Simulation summary

low-density amorphous InGaZnO4 (5.24 g/cm³), O atom (of a hydroxyl; neighbours In at 2.14 Å (which has 6 O), In at 2.17 Å (5 O); H at 0.967 Å; 0.97 Å from the defect) at interstitial H (charge +1; as a hydroxyl; nearest metals In at 2.6 Å, In at 2.7 Å, Ga at 3.0 Å, Ga at 3.1 Å and Zn at 3.1 Å)
functional: LAK on r²SCAN geometries
remark: such values missed their lab check; a learned potential made the glass
¹⁷O quadrupole coupling C_Q (eQV_zz/h): -7.34 MHz
EFG tensor asymmetry: 0.15

amorphous multicomponent oxide with In, Ga and Zn cations in a mole ratio of 4:2:3, O atom (bonded to 1 In, 1 Ga and 2 Zn; 2.50 Å from the defect) at interstitial H (charge -1; as a hydroxyl; nearest metals In at 2.3 Å, Zn at 2.5 Å, In at 2.6 Å, Zn at 2.8 Å and In at 2.9 Å)
functional: LAK on r²SCAN geometries
remark: such values missed their lab check; a learned potential made the glass; metals trap two of the electrons, and in HSE06 such forms are almost never as stable as charge +1; includes a lasting rearrangement of the glass
¹⁷O quadrupole coupling C_Q (eQV_zz/h): -2.69 MHz

non-crystalline In-Zn oxide of metal composition In:Zn = 1:2, O atom (bonded to 4 Zn; to 2 In and 3 Zn without the defect; 3.81 Å from the defect) at an O vacancy (charge +2; the missing O was bonded to 4 In; nearest metals In at 2.1 Å, In at 2.2 Å, In at 2.4 Å, In at 2.8 Å and Zn at 3.0 Å)
functional: HSE06 on r²SCAN geometries
remark: such values missed their lab check; a learned potential made the glass; includes a lasting rearrangement of the glass; the sign means little, as η is near 1
¹⁷O quadrupole coupling C_Q (eQV_zz/h): -2.58 MHz

non-crystalline Ga-Zn oxide of metal composition Ga:Zn = 1:5, O atom (bonded to 3 Zn; 3.13 Å from the defect) at interstitial H (charge -1; as H on metal; nearest metals Ga at 1.6 Å, Zn at 2.0 Å, Zn at 2.8 Å, Zn at 2.9 Å and Zn at 3.1 Å)
functional: HSE06 on r²SCAN geometries
remark: such values missed their lab check; a learned potential made the glass; usually not the lowest form at this charge; includes a lasting rearrangement of the glass
¹⁷O quadrupole coupling C_Q (eQV_zz/h): 4.59 MHz

amorphous multicomponent oxide with In, Ga and Zn cations in a mole ratio of 1:2:1, O atom (bonded to 2 In, 1 Ga and 1 Zn at 1.88 to 2.49 Å), pristine structure from quench run 2
functional: DFT (r2SCAN)
remark: such values missed their lab check; a learned potential made the glass
¹⁷O quadrupole coupling C_Q (eQV_zz/h): -3.84 MHz
EFG tensor asymmetry: 0.75

amorphous multicomponent oxide with In, Ga and Zn cations in a mole ratio of 2:1:1, O atom (bonded to 2 In and 1 Ga; 3.42 Å from the defect) at an O vacancy (charge 0; the missing O was bonded to 3 In and 1 Zn; nearest metals Zn at 1.7 Å, In at 1.8 Å, In at 2.2 Å, In at 2.6 Å and Zn at 3.5 Å)
functional: HSE06 on r²SCAN geometries
remark: such values missed their lab check; a learned potential made the glass
¹⁷O quadrupole coupling C_Q (eQV_zz/h): 5.14 MHz

amorphous In-Ga-Zn oxide (In:Ga:Zn = 4:1:1), O atom (bonded to 2 Ga and 1 Zn at 1.85 to 1.99 Å), defect-free, quenched sample 1
functional: r²SCAN with semicore states
remark: such values missed their lab check; a learned potential made the glass
¹⁷O quadrupole coupling C_Q (eQV_zz/h): 5.48 MHz

amorphous multicomponent oxide with In, Ga and Zn cations in a mole ratio of 2:2:1, O atom (bonded to 2 In, 1 Ga and 1 Zn at 1.89 to 2.15 Å), pristine structure from quench run 5
functional: LAK on r²SCAN geometries
remark: such values missed their lab check; a learned potential made the glass
¹⁷O quadrupole coupling C_Q (eQV_zz/h): -2.57 MHz